Simulation summary

Compound & Symmetry & System & Method & Remark & Result \\
\hline
In$_2$O$_3$(111) (bixbyite phase, fluorinated, 3.4 μ-F/nm²) + 1.1 adsorbed HF/nm² & - & removal of one surface atom as InF3(g), surface area of 1.78 nm² per cell & r2SCAN+rVV10 & not checked against measurements; a rebuilt layer, which a real surface needn't reach; an upper bound & removal energy at the easiest site found, with any ligands taken from the surface 5.96 eV \\
the gas-phase reaction Ta(O)Et3 → Ta(O)HEt2 + C2H4 & - & - & PBE0-D3(BJ)//ωB97M-V & not checked against measurements; the saddle lies below the separated products & H$_{TS}$ − H$_{reactants}$ at 298 K, single step 126.1 kJ/mol \\
an isolated pair of neutral C and Hg atoms & - & lowest electronic state found, relative to the separate atoms & scalar-relativistic ωB97M-V & not checked against measurements & interaction energy ΔE$_{int}$ at 1.8 Å 0.242 eV; interaction energy ΔE$_{int}$ at 2 Å -0.435 eV \\
wurtzite AlN with Ca on 18.8% of the cation sites and compensating vacancies on 6.25% of the N sites & - & zero external stress, random alloy modelled by one Al$_{39}$Ca$_9$N$_{45}$ SQS & r2SCAN+rVV10 & - & ρ 3.127 g/cm^3; effective polar phonon wavenumber perpendicular to c 565 cm-1; effective polar phonon frequency parallel to c 419 cm-1 \\
β-silicon nitride & P6$_3$/m & nitrogen interstitial (N$_{\mathrm{i}}$), net magnetization 0 μB (q = -1), 1 μB (q = -2), metastable geometry for q = -1 & DFT (r2SCAN) & one charge is never the lowest (negative U); such barriers missed their lab check, and real ones can be far lower & classical electron capture barrier at charge -1 from the configuration coordinate diagram 0.15 eV; classical thermal barrier for hole capture from the 1D configuration-coordinate model, starting charge state -2 0.80 eV \\
reaction [CrO$_2$(OH)$_2$] + H$_2$O$_2$ ⇌ [CrO$_2$(O$_2$)(H$_2$O)] + H$_2$O in aqueous solution & - & ligand, in any protonation state: peroxide & ωB97M-V/SMD//B3LYP-D4 with 12 explicit outer waters plus a DLPNO-CCSD(T) correction found without them & not checked against measurements, and ωB97M-V/SMD's mean absolute error on binding constants is 1.8 log units; a large T1 diagnostic; a species often fell apart among outer waters & log K at 25 °C 10.6 \\
regular Si-O bond near the interface of SiO2 on Si(001) & - & 0.7 Å into the amorphous SiO2 from interface 1, total charge 0, reaction: among the atoms of Si-O + H2, a step that breaks H-H and forms Si-H and O-H & DFT (r2SCAN) & one path at one site in one model; a more direct path may be much lower; only H's modes are counted; not checked against measurements & ZPE(TS) − ZPE(initial state), H isotope 0.039 eV; change in forward barrier height due to zero-point energy, deuterated 0.027 eV; ZPE correction to the reverse activation energy (H) -0.142 eV; change in reverse barrier height due to zero-point energy, D case -0.100 eV; reaction ZPE change, products minus reactants, with ¹H 0.180 eV; zero-point vibrational energy (ZPVE) correction to the energy of reaction, deuterium case 0.128 eV \\
wurtzite zinc(II) oxide & P6$_3$mc & oxygen interstitial (O$_{\mathrm{i}}$), charge state 0 & DFT (r2SCAN) & - & net Bader charge of one zinc atom located 2.9 Å from the centre of the defect 1.29 e; mean Bader charge per atom for 2 O atoms lying 3.0 Å from the defect center -1.27 e; net Bader charge of one oxygen atom located 3.1 Å from the centre of the defect -1.27 e; net Bader charge of one zinc atom located 3.2 Å from the centre of the defect 1.28 e; mean Bader charge per atom for 2 O atoms lying 3.3 Å from the defect center -1.27 e; net Bader charge of one oxygen atom located 3.6 Å from the centre of the defect -1.27 e \\
B1 yttrium antimonide & - & geometry optimized at the r²SCAN level & PBEsol + Boltzmann transport with a constant relaxation time & the same calculation in r2SCAN missed its lab check on Hall coefficients for a constant mean free path; without dispersion, so weakly bound layers or chains may lie too far apart; the mean Hall coefficient's sign depends on the scattering that is assumed & 295 K ordinary Hall coeff. (low field, − for electrons, + for holes) 0.557 ×10⁻¹⁰ m³/C \\
alpha-aluminium oxide & R$\bar{3}$c & carbon–carbon defect pair (C$_{\mathrm{Al}}$–C$_{\mathrm{Al}}$), charge -4, C1 symmetry, local vibrational mode: the 4th highest of 5, shared by the defect's C and C & DFT (r2SCAN) & its lab check passed, but had no case like this & harmonic isotopic shift Δν of the doubly labelled ¹³C₂ defect relative to the ¹²C₂ defect -24.5 cm-1 \\
amorphous In-Ga oxide (In:Ga = 3:1) & - & O atom (bonded to 4 In; 3.73 Å from the defect) at interstitial H (charge -1; as H on metal; nearest metals In at 1.8 Å, In at 2.0 Å, Ga at 2.8 Å, In at 3.0 Å and Ga at 3.7 Å) & DFT (r2SCAN) & such values missed their lab check; a learned potential made the glass; usually not the lowest form at this charge & ¹⁷O C_Q -1.58 MHz; quadrupole asymmetry parameter η 0.51 \\
zinc blende aluminum arsenide & F$\bar{4}$3m & substitutional cadmium impurity at the aluminum site (Cd$_{\mathrm{Al}}$) & DFT (r2SCAN) & - & Bader charge on Cd for defect charge state q = -1 0.52 e \\
θ-CuAl$_2$(001) slab with Al termination and an AlCl adsorbate layer & - & in-plane cell area 1.46 nm² & RPBE//rev-vdW-DF2 & not checked against measurements & ΔE$_{ads}$ per adsorbate (mean, 0.7 nm^-2, negative = exothermic) -1.33 eV; ΔE$_{ads}$ per adsorbate (mean, 2.7 nm^-2, negative = exothermic) -1.60 eV; ΔE$_{ads}$ per adsorbate (mean, 4.1 nm^-2, negative = exothermic) -1.51 eV; ΔE$_{ads}$ per adsorbate (mean, 8.2 nm^-2, negative = exothermic) -1.48 eV; ΔE$_{ads}$ per adsorbate (mean, 8.9 nm^-2, negative = exothermic) -1.34 eV; ΔE$_{ads}$ per adsorbate (mean, 9.6 nm^-2, negative = exothermic) -1.25 eV \\
CaCu5-type SrPt$_5$ & - & geometry optimized at the r²SCAN level & r2SCAN + SOC & - & Sharvin conductance per unit area through the (0001) plane 0.545 ×10¹⁵ S/m²; Sharvin conductance per unit area through the (10$\bar{1}$0) plane 0.419 ×10¹⁵ S/m²; Sharvin conductance per unit area through the (11$\bar{2}$0) plane 0.427 ×10¹⁵ S/m²; Sharvin conductance per unit area through the (10$\bar{1}$1) plane 0.544 ×10¹⁵ S/m² \\
dual cation-doped m-ZrO$_2$ (P21/c) with Al on 6.25% and Ce on 3.12% of cation sites and charge-compensating vacancies on 1.56% of O sites & - & zero external stress, random alloy modelled by one Zr$_{29}$Al$_2$CeO$_{63}$ SQS & DFT-PBEsol & not checked against measurements & one third of the trace of the optical dielectric tensor 5.28 \\
an isolated pair of neutral Rh and Ir atoms & - & lowest electronic state found & scalar-relativistic r2SCAN & - & highest occupied molecular orbital energy at a separation of 1.5 Å -3.86 eV; highest occupied molecular orbital energy at a separation of 1.6 Å -4.29 eV; highest occupied molecular orbital energy at a separation of 1.8 Å -4.15 eV; highest occupied molecular orbital energy at a separation of 2 Å -4.67 eV; highest occupied molecular orbital energy at a separation of 2.2 Å -4.59 eV \\
rs-GaN with 8.33 cation% Ca and 8.33 cation% Zr & - & zero external stress, random alloy modelled by one Ga$_{40}$Ca$_4$Zr$_4$N$_{48}$ SQS & DFT (r2SCAN) & not checked against measurements & a lattice parameter 4.415 Å \\
TiF$_2$_ad → TiF_ad + F_ad on Al-terminated γ-TiAl (110) & - & - & rev-vdW-DF2 & this method puts whole depositions too far uphill & reaction energy with each species adsorbed separately 0.84 eV \\
an isolated pair of neutral Sr and Lu atoms & - & lowest electronic state found, relative to the separate atoms & scalar-relativistic PBE0 & not checked against measurements & interaction energy ΔE$_{int}$ at 2.4 Å 1.588 eV; interaction energy ΔE$_{int}$ at 2.6 Å 0.699 eV; interaction energy ΔE$_{int}$ at 2.8 Å 0.159 eV; interaction energy ΔE$_{int}$ at 3 Å -0.113 eV \\
a 3-atom Ru cluster on graphene & - & unreacted with the surface & rev-vdW-DF2 & the same calculation in r2SCAN+rVV10 missed its lab check; the flat form isn't level & energy of the heaped or upright form less the flat-lying form -0.22 eV \\
substitutional Ir at the Co site 3.8 Å below the Si-terminated CoSi$_2$(111) surface & - & - & r2SCAN+rVV10 on rescaled rev-vdW-DF2 geometries & the same calculation in rev-vdW-DF2 missed its lab check on pure metals; the thin clean slab is slightly more stable with its upper planes slid & Ir-on-Co substitutional formation energy E$_{form}$ with chemical potentials from the elemental solids (Co ferromagnetic) -0.12 eV \\
P–V pair (neutral atoms, isolated) & - & lowest-energy state found, classical scattering from the repulsive branch, as a function of c.m. collision energy & scalar-relativistic r2SCAN & not checked against measurements & transport cross section at 100 eV 3.09 Å²; transport cross section at 300 eV 1.86 Å²; transport cross section at 1000 eV 0.857 Å²; transport cross section at 3000 eV 0.382 Å² \\
adsorbed SiH$_3$Cl on the hydroxylated ($\bar{1}$11) surface of monoclinic HfO$_2$, with 2.3 terminal and 2.3 bridging OH groups per nm² & - & coverage 0.76 per nm², reacted: split into SiH3 (on Hf and O) and Cl (on Hf), 1 Si-Cl bond opened & RPBE-D3//r2SCAN+rVV10 & not checked against measurements; other products may be lower & reactive adsorption energy relative to the gas-phase molecule (negative = exothermic) -1.26 eV \\
gaseous InCl2(OCH2CF3)⁻ & - & doublet, anion of: dichloro(2,2,2-trifluoroethoxo)indium & ωB97X-D3(BJ) & - & highest Hirshfeld spin population among the chlorine atoms 0.11; Hirshfeld spin population on the 2,2,2-trifluoroethoxo ligand 0.10 \\
gas-phase dipolar dissociation e⁻ + Se(NH$_2$) → Se⁺ + NH$_2$⁻ + e⁻ & - & - & CCSD(T)//ωB97X-D3(BJ) & not checked against measurements & thermochemical threshold E$_{th}$(0 K) 11.52 eV \\
low-density SiO$_2$ glass & - & one Kr atom, bottleneck of one cell, ring = 9 Si + 9 O, d(bottleneck center–nearest atom) = 2.58 Å in the unperturbed host, guest–host d$_{min}$ = 2.88 Å for Kr···O & r2SCAN on r2SCAN+rVV10 geometries & not checked against measurements; the glass is a bond-switching model & percolation barrier for permeation through the glass, measured from the free gas 0.41 eV; overall diffusion barrier along the optimal minimum-energy path (MEP) through the glass, referenced to the lowest-energy site 0.50 eV \\
Cu & Fm-3m & randomly placed Si atoms on Cu sites, 2.9 per 100 lattice sites & DFT-PBEsol & - & minimum interatomic distance r$_{min}$ for Si-Si pairs 2.67 Å; minimum interatomic distance r$_{min}$ for Si-Cu pairs 2.44 Å; minimum interatomic distance r$_{min}$ for Cu-Cu pairs 2.48 Å \\
ruthenium metal & P6$_3$/mmc & under uniaxial tension along [10$\bar{1}$0], all other stress components relaxed & DFT (r2SCAN) & - & lateral strain ε$_{lat}$ parallel to [$\bar{1}$2$\bar{1}$0] at 15% axial extension -2.1 %; lateral strain ε$_{lat}$ parallel to [$\bar{1}$2$\bar{1}$0] at 17.5% axial extension -2.2 %; lateral strain ε$_{lat}$ parallel to [$\bar{1}$2$\bar{1}$0] at 20% axial extension -2.1 % \\
a-In–Ga–Zn–O with cation ratio In:Ga:Zn = 2:1:1 & - & O atom (neighbours Zn at 1.96 Å (which has 4 O), Zn at 1.98 Å (4 O), In at 2.25 Å (5 O), In at 2.29 Å (6 O); 2.46 Å from the defect) at interstitial H (charge -1; as H on metal; nearest metals Zn at 1.6 Å, In at 2.1 Å, Ga at 2.7 Å, Zn at 2.8 Å and In at 3.2 Å) & HSE06 on r2SCAN geometries & such values missed their lab check; a learned potential made the glass; usually not the lowest form at this charge & ¹⁷O C_Q 4.68 MHz; quadrupole asymmetry parameter η 0.77 \\
gas-phase dissociative ionization e⁻ + WF5(NEtMe) → WF4(NEtMe) + F⁺ + 2 e⁻ & - & - & r2SCAN-D4//ωB97X-D3(BJ) & not checked against measurements & thermochemical threshold E$_{th}$(0 K) 22.37 eV \\
amorphous Ga-Zn oxide (Ga:Zn = 5:1) & - & O atom (bonded to 3 Ga; 3.70 Å from the defect) at an O vacancy holding two H (charge 0; as two H on metals; the missing O was bonded to 2 Ga and 2 Zn; nearest metals Zn at 1.8 Å, Ga at 2.0 Å, Ga at 2.1 Å, Zn at 2.3 Å and Ga at 3.3 Å) & DFT (r2SCAN) & such values missed their lab check; a learned potential made the glass; the sign means little, as η is near 1 & ¹⁷O C_Q 5.73 MHz; quadrupole asymmetry parameter η 0.91 \\
p(2×2)-O/Ir(111) (0.25 ML, fcc hollow) & - & N atom (bonded to 2 N, and to Ir of the surface) of intact adsorbed benzotriazole, at a coverage of 0.98/nm² & PBEsol ΔSCF on r2SCAN+rVV10 geometries & its lab check passed, but had no case like this & N 1s BE (vs. E$_F$, one-point calibration to experiment) 400.85 eV \\